{"formula": "SnCs2Br2Cl2I2", "sg": "Fmmm, orthorhombic", "xc": "WC", "remark": "doubtful: it includes the strain energy of another functional's geometry", "mixing enthalpy with respect to I4/mmm Cs2SnBr4I2 and I4/mmm Cs2SnCl4I2 [meV/atom]": 1.831}
{"formula": "SnCs2BrCl3I2", "sg": "Fmm2, orthorhombic", "xc": "rSCAN", "remark": "doubtful: it includes the strain energy of another functional's geometry", "mixing enthalpy with respect to I4/mmm Cs2SnBr4I2 and I4/mmm Cs2SnCl4I2 [meV/atom]": 1.897}